crystal, system, functional, remark, result
OH-terminated amorphous SiO2 (4.1 OH nm⁻²), "reaction O-[C3H9Si]* + Mo(NtBu)2(NMe2)2 → O-Mo(NtBu)2(NMe2)* + [C3H9Si]NMe2 (Mo(NtBu)2(NMe2)2 = bis(tert-butylimido)bis(dimethylamido)molybdenum) at a full inhibitor layer of (dimethylamino)trimethylsilane (bound by SiMe3(NMe2) + H* → SiC3H9* + C2H7N; 2.8 per nm²), less one molecule per cell,, in-plane cell area 1.45 nm², pressure of the gas 10 Pa", transition-state theory on HSE06-D3(BJ)//r2SCAN+rVV10, not checked against measurements; an unconfirmed saddle; one patch of a glass that a learned potential made; the slab has a lower form; with estimated vibrations, "log10 of the net rate per site in s⁻¹, ignoring competing reactions (150 °C) -23.8; log10 of the net rate per site in s⁻¹, ignoring competing reactions (250 °C) -20.2; log10 of the net rate per site in s⁻¹, ignoring competing reactions (350 °C) -17.7"
a-In–Ga–Zn–O with cation ratio In:Ga:Zn = 2:3:1, "Ga atom (bonded to 4 O; 3.11 Å from the defect) at interstitial H (charge +1; as a hydroxyl; nearest metals In at 2.7 Å, In at 2.8 Å, In at 2.9 Å, In at 2.9 Å and In at 3.0 Å)", r²SCAN, "such values missed their lab check; a learned potential made the glass; the sign means little, as η is near 1", quadrupole coupling C_Q of ⁷¹Ga -10.8 MHz; field-gradient asymmetry η 0.98
amorphous InGaZnO4 (quenching rate = 3 K/ps) containing one interstitial O2 molecule, "site: beside a void, form at q = 0: triplet O2, metal bonds: none on either O", r²SCAN, "a learned potential made the glass; not checked against measurements, and a related check on crystals missed; one site in one model", transition level below conduction band (0/-2) 0.33 eV; transition level below conduction band (0/-1) 0.50 eV; transition level below conduction band (-1/-2) 0.16 eV
gas-phase DEA reaction RuCl2(CO)4 + e⁻ → RuCl(CO)4⁻ + Cl, -, r2SCAN-D4//ωB97X-D3(BJ), not checked against measurements, thermochemical threshold energy at 0 K 0.18 eV